First-principles data

According to Boltzmann equation in r²SCAN+U, with Ac's mass set to 138.9, Ac₂CrO₆ (C2/c, No. 15) (temperature: 600, mass of: Ac, mass: 138.9) has a mean phonon Γ/ω at 600 K (r2SCAN+U BTE, atomic mass of one species altered) of 9.84 %.